Simulation summary

tetragonal Ti2CoCu (No. 123), shear strain of +6.75% between the [100] and [001] directions by PBEsol -> density of states within about 0.2 eV of the Fermi energy 1.264 states/eV per atom, spin polarisation of the electronic states near the Fermi level -1.76 %, energy difference ΔE with respect to the unstrained lattice 8.528 meV atom⁻¹, shearing stress 3.172 GPa